1. HgPb3Sn2Te6 (C2/m): PET-OMAD-S (machine-learned potential) bulk modulus B 44 GPa
2. PbGe (Imm2): DFT-r2SCAN softest optical mode frequency at q = 0 (negative if unstable) 18.46 cm^-1
3. GaZr₃ (P6₃/mmc): DFT-PBEsol mean atomic volume 19.9 Å^3/atom
4. LaRh2Ge2 (I4/mmm): DFT-r2SCAN mean atomic volume 18.7 Å^3/atom
5. Lu2Se3 (P21/m): optB86b-vdW calculated smallest direct gap 0.968 eV
6. PdCoFe₂ (Cmmm): MS0 DOS within ~0.2 eV of E_F 0.614 states/eV per atom, average electron speed at the Fermi level 4.113 10⁵ m/s, spin polarisation near the Fermi level -56.56 %, maximum site-projected spin moment 2.952 μB
7. SnPbGe7Si (Cm): GFN1-xTB (tight binding) mean atomic volume 26.1 Å^3/atom
8. BAl6P6As (R3m): DFT-PBEsol directional harmonic mean hole mass ⟨1/m_h*⟩⁻¹ 0.376 m₀, Voigt–Reuss–Hill shear modulus 45.81 GPa, isotropic Young's modulus in the Voigt–Reuss–Hill (VRH) scheme 117.2 GPa, elastic stiffness c11 149.5 GPa, elastic stiffness c12 57.19 GPa
9. SP₂O₆F₂ (P3̄): DD-r2SCANH calculated band gap 6.05 eV
10. AlAu₄ (Cmmm): PET-OMat-S (machine-learned potential) enthalpy of formation -0.22 eV per atom
11. MgZn3Se2Te2 (P3m1), at 6 GPa: DFT-PBEsol (remark: without LO-TO splitting) highest phonon wavenumber at q = 0 (without LO–TO splitting) 351 cm^-1
12. AuInSb₂ (Pmm2): PBEsol+SOC calculated band gap 0.00 eV